Calculated properties

Task: estimate the PBEsol on HSE06 geometries result for tungsten incorporated on the hafnium sublattice adjacent to sulfur incorporated on the oxygen sublattice (W_Hf–S_O) in m-HfO2 (charge +1, spin 1/2, on the O site with 4 Hf at a mean 2.20 Å, about C1 symmetry, nucleus: W with 6 O at 1.86 to 2.37 Å and 1 S at 2.27 Å, part of the defect and with the most spin).
Answer: net spin on the atom (in its Voronoi cell) 0.662 electrons